Calculated properties

compound, space group, case, functional, result, expt.
rhombohedral Ti₃S₃Se₂Te, No. 146, at a pressure of 0.5 GPa, r2SCAN+D3(BJ), frequency of the lowest Γ-point optical mode (negative values denote imaginary frequencies) 103.8 cm⁻¹, -
monoclinic Cu₄Ag, No. 12, -, GGA-PBEsol, density of states N(E) averaged over approximately EF ± 0.4 eV 0.297 states/eV per atom; highest Gamma-point phonon wavenumber of the calculated cell 256.6 cm⁻¹, -
h-BN, P63/mmc, +1.5% shear strain between [11-20] and [1-100], non-SCC DFTB+LJ (tight binding), computed bandgap 3.94 eV, "unstrained BN (h-BN, P63/mmc): band gap 5.9 eV (approximate)"
BaRuAs, P4/nmm, -, HSE, density of states N(E) averaged over approximately EF ± 0.2 eV 0.489 states/eV per atom, -